Simulation summary

- AuCdAlTe3 (space group Cm, No. 8): GAM (remark: without LO-TO splitting) highest Γ-point phonon frequency 292 cm-1
- Ge5C3 (space group Cm, No. 8): DFT-r2SCAN (remark: without LO-TO splitting) highest Γ-point phonon frequency 886 cm-1
- Ir4N (space group Pm-3m, No. 221): DFT-r2SCAN (remark: without LO-TO splitting) highest Γ-point phonon frequency 204 cm-1
- Cs2Ag2Cd2Te3Se (space group C2, No. 5): DFT-r2SCAN (remark: without LO-TO splitting) highest Γ-point phonon frequency 156 cm-1
- In4Al4NAs7 (space group R3m): MACE-MPA-0+D3(BJ) (machine-learned potential) (remark: without LO-TO splitting) highest Γ-point phonon frequency 677 cm-1
- Ba3Sc2Cu2O5S2 (space group I4/mmm, No. 139): HISS (remark: without LO-TO splitting) highest Γ-point phonon frequency 738 cm-1
- Ti4AuZnC2 (space group P-6m2, No. 187): SevenNet-0 (machine-learned potential) (remark: without LO-TO splitting) highest Γ-point phonon frequency 518 cm-1
- TaWRu6 (space group P4/mmm, No. 123): PET-OMAD-S (machine-learned potential) (remark: without LO-TO splitting) highest Γ-point phonon frequency 210 cm-1
- HfTaNbC3 (space group P-3m1, No. 164): DFT-PBEsol (remark: without LO-TO splitting) highest Γ-point phonon frequency 701 cm-1
- Mg3Y (space group Pm-3m, No. 221): rev-vdW-DF2 (remark: without LO-TO splitting) highest Γ-point phonon frequency 225 cm-1
- BaAgAuF6 (space group C2, No. 5), +2.25% shear strain between [001] and [010]: DFT-HSE06 (remark: without LO-TO splitting) highest Γ-point phonon frequency 627 cm-1
- TaTi3C4 (space group Pm-3m, No. 221): DFT-PBEsol (remark: without LO-TO splitting) highest Γ-point phonon frequency 657 cm-1
- HgInPTe (space group R3m, No. 160), +3% biaxial strain in the (10-10) plane, other dimensions held: PET-MAD-S 1.6 (machine-learned potential) (remark: without LO-TO splitting) highest Γ-point phonon frequency 277 cm-1
- In3AlPAs3 (space group Pmm2, No. 25), at 4 GPa: PET-MAD-S 1.6 (machine-learned potential) (remark: without LO-TO splitting) highest Γ-point phonon frequency 411 cm-1
- SrTiPt2Ga (space group I-4m2, No. 119), -1% biaxial strain in the (001) plane: HISS (remark: without LO-TO splitting) highest Γ-point phonon frequency 244 cm-1
- Nb11Os (space group Immm, No. 71): MACE-MPA-0 (machine-learned potential) (remark: without LO-TO splitting) highest Γ-point phonon frequency 231 cm-1